1. gaseous Zr(NEtMe)2, name: bis(ethylmethylamido)zirconium: ωB97M-V//ωB97X-D3(BJ) (remark: not checked against measurements) first VDE of the corresponding monoanion 0.49 eV